Within PBEsol, orthorhombic potassium peroxide in Cmce, #64 (+0.75% uniaxial strain parallel to [100]) is found to have an effective mass of electrons of 0.98 m_e.
tetragonal Y2SO6 in I-42m, #121 was studied in rMS-RPBEl, where its effective mass of electrons equals 1.11 m_e.
BaSrPBr in R3m was studied in N12, where its effective mass of electrons equals 0.51 m_e.
Within r2SCAN, monoclinic Tl2Cu2ZrSe4 in C2/m, #12 (remark: doubtful: the gap is so narrow that the bands may be inverted) is found to have an effective mass of electrons of 0.34 m_e.